Simulation summary

amorphous InGaZnO₄ (a-InGaZnO₄), In atom (neighbours O at 2.00, 2.01, 2.03 and 2.09 Å; nearest metal Zn at 3.04 Å; 1.96 Å from the defect) at an O vacancy (charge +2; the missing O was bonded to 2 In and 1 Zn; nearest metals In at 2.0 Å, In at 2.1 Å, Zn at 2.8 Å, Zn at 3.5 Å and Ga at 3.6 Å); HSE06 ΔSCF on r²SCAN geometries (remark: not checked against measurements; a learned potential made the glass; includes a lasting rearrangement of the glass; without the cell's charged background, about 0.2 eV higher per unit of positive charge); In 3d chemical shift in binding energy, referenced to the average of all In sites in the defect-free film 0.54 eV
amorphous In-Ga-Zn oxide (In:Ga:Zn = 2:1:1), In atom (neighbours O at 2.09, 2.10, 2.12, 2.15, 2.25 and 2.53 Å; nearest metal Ga at 3.08 Å), defect-free, quenched sample 2; r²SCAN ΔSCF (remark: not checked against measurements; a learned potential made the glass); In 3d chemical shift in binding energy, referenced to the average of all In sites in the defect-free film 0.04 eV
bixbyite indium(III) oxide (Ia3̄), complex formed by interstitial oxygen and the hydrogen interstitial, charge +1, atom: In with 7 O at 2.12 to 2.35 Å, 2.2 Å from the defect; HSE06 ΔSCF on r²SCAN geometries (remark: such values missed their lab check, which had only other elements); In 3d XPS chemical shift vs. the equivalent site in the defect-free crystal 0.74 eV; In 3d XPS chemical shift vs. the mean of all indium sites in the defect-free crystal 0.76 eV
a-InGaO (In:Ga = 3:1), In atom (with a share of the trapped electrons; neighbours O at 2.08, 2.22, 2.26 and 2.29 Å; nearest metal In at 2.88 Å; 1.91 Å from the defect) at an O vacancy (charge 0; the missing O was bonded to 3 In and 1 Ga; nearest metals In at 1.9 Å, In at 2.2 Å, In at 2.5 Å, Ga at 3.1 Å and Ga at 3.5 Å); HSE06 ΔSCF on r²SCAN geometries (remark: not checked against measurements; a learned potential made the glass; it may ionize in a larger cell; includes a lasting rearrangement of the glass); In 3d chemical shift in binding energy, referenced to the average of all In sites in the defect-free film -0.58 eV
a-InZnO (In:Zn = 5:1), In atom (with a share of the trapped electrons; neighbours O at 2.12, 2.16 and 2.32 Å; nearest metal In at 2.82 Å; 2.87 Å from the defect) at interstitial H (charge -1; as a hydroxyl; nearest metals In at 2.4 Å, In at 2.6 Å, In at 2.6 Å, In at 2.9 Å and In at 3.0 Å); LAK ΔSCF on r²SCAN geometries (remark: not checked against measurements; a learned potential made the glass; it may ionize in a larger cell; metals trap two of the electrons, and in HSE06 such forms are almost never as stable as charge +1; includes a lasting rearrangement of the glass; without the cell's charged background, about 0.2 eV higher per unit of positive charge); In 3d chemical shift in binding energy, referenced to the average of all In sites in the defect-free film -0.15 eV
amorphous phase of In-Ga-Zn-O with 1:1:2 cation stoichiometry, In atom (with a share of the trapped electrons; neighbours O at 2.14, 2.17, 2.34 and 2.45 Å; nearest metal Zn at 2.62 Å; 1.8 Å from the defect) at an O vacancy (charge 0; the missing O was bonded to 2 In and 2 Zn; nearest metals Zn at 1.7 Å, In at 1.8 Å, In at 2.5 Å, Zn at 2.6 Å and Zn at 3.5 Å); HSE06 ΔSCF on r²SCAN geometries (remark: not checked against measurements; a learned potential made the glass); In 3d chemical shift in binding energy, referenced to the average of all In sites in the defect-free film -0.38 eV
amorphous phase of In-Ga-Zn-O with 1:2:1 cation stoichiometry, In atom (with a share of the trapped electrons; neighbours O at 2.23, 2.24 and 2.33 Å; nearest metal Zn at 3.00 Å; 2.3 Å from the defect) at an O vacancy holding one H (charge -1; as H on metal; the missing O was bonded to 3 In and 1 Ga; nearest metals Ga at 2.3 Å, In at 2.3 Å, In at 2.4 Å, In at 2.5 Å and Zn at 3.1 Å); r²SCAN ΔSCF (remark: not checked against measurements; a learned potential made the glass; it may ionize in a larger cell; metals trap two of the electrons, and in HSE06 such forms are almost never as stable as charge +1; includes a lasting rearrangement of the glass; without the cell's charged background, about 0.2 eV higher per unit of positive charge); In 3d chemical shift in binding energy, referenced to the average of all In sites in the defect-free film -0.64 eV
amorphous phase of In-Ga-Zn-O with 4:2:3 cation stoichiometry, In atom (neighbours O at 2.08, 2.12, 2.13, 2.24 and 2.25 Å; nearest metal Ga at 3.19 Å; 2.34 Å from the defect) at an O vacancy (charge +2; the missing O was bonded to 2 In and 1 Ga; nearest metals In at 2.3 Å, In at 2.3 Å, Ga at 2.4 Å, Zn at 2.6 Å and Zn at 3.4 Å); r²SCAN ΔSCF (remark: not checked against measurements; a learned potential made the glass; without the cell's charged background, about 0.2 eV higher per unit of positive charge); In 3d chemical shift in binding energy, referenced to the average of all In sites in the defect-free film 0.63 eV